Calculated properties

Formula; System; Method; Remark; Result
Hf-for-Si substitution at one site 5.4 Å below the Si-terminated C49-TiSi2(021) surface; axes a < c < b; rev-vdW-DF2; the real surface would probably be partly covered by its own adatoms; "height of Hf above the clean surface's top atoms -5.67 Å; displacement of Hf from the lattice site 0.67 Å; distance from Hf to the nearest Si 2.70 Å; distance from Hf to the nearest Ti 2.71 Å; Bader charge of Hf 0.78 e; largest displacement of a host atom 0.30 Å"
Hf in place of one Si atom 2.1 Å below the Sc-terminated ScSi(010) surface; axes c < a < b, Hf relaxes off the site; rev-vdW-DF2; a host atom moved far off its site; "height of Hf above the clean surface's top atoms -1.46 Å; displacement of Hf from the lattice site 0.90 Å; distance from Hf to the nearest Si 2.67 Å; distance from Hf to the nearest Sc 2.81 Å; Bader charge of Hf -0.20 e; largest displacement of a host atom 1.48 Å"